Computed values

## GeTe2 in I-42d, B substituting for Ge, 1 in 16
r2SCAN results
remark: doubtful: it includes the strain energy of another functional's geometry
energy of substitution: 1.75 eV